Calculations on gaseous HfI(NMe2) (name: (dimethylamido)iodohafnium) with binary-encounter-Bethe (BEB) theory on G0W0 levels//ωB97X-D3(BJ) (remark: not checked against measurements) yield a k_ion (Maxwellian electrons, kBT = 2 eV) of 2.3e-15 m³/s, a k_ion (Maxwellian electrons, kBT = 3 eV) of 1.1e-14 m³/s, a k_ion (Maxwellian electrons, kBT = 5 eV) of 5e-14 m³/s and a k_ion (Maxwellian electrons, kBT = 10 eV) of 1.9e-13 m³/s.

Calculations on gaseous MoCl5 (name: molybdenum pentachloride) with binary-encounter-Bethe (BEB) theory on G0W0 levels//ωB97X-D3(BJ) (remark: not checked against measurements) yield a k_ion (Maxwellian electrons, kBT = 2 eV) of 4.3e-16 m³/s, a k_ion (Maxwellian electrons, kBT = 3 eV) of 4.1e-15 m³/s, a k_ion (Maxwellian electrons, kBT = 5 eV) of 2.9e-14 m³/s and a k_ion (Maxwellian electrons, kBT = 10 eV) of 1.6e-13 m³/s.

Calculations on gaseous Hf(OtBu)2 (name: bis(tert-butoxo)hafnium) with binary-encounter-Bethe (BEB) theory on G0W0 levels//ωB97X-D3(BJ) (remark: not checked against measurements) yield a k_ion (Maxwellian electrons, kBT = 2 eV) of 2.7e-15 m³/s, a k_ion (Maxwellian electrons, kBT = 3 eV) of 1.2e-14 m³/s, a k_ion (Maxwellian electrons, kBT = 5 eV) of 5.7e-14 m³/s and a k_ion (Maxwellian electrons, kBT = 10 eV) of 2.5e-13 m³/s.

With binary-encounter-Bethe (BEB) theory on G0W0 levels//ωB97X-D3(BJ), we obtain for gaseous InCl2(OSiH3) (name: dichloro(siloxo)indium) (remark: not checked against measurements) a k_ion (Maxwellian electrons, kBT = 2 eV) of 2.5e-16 m³/s, a k_ion (Maxwellian electrons, kBT = 3 eV) of 2.6e-15 m³/s, a k_ion (Maxwellian electrons, kBT = 5 eV) of 1.9e-14 m³/s and a k_ion (Maxwellian electrons, kBT = 10 eV) of 1.1e-13 m³/s.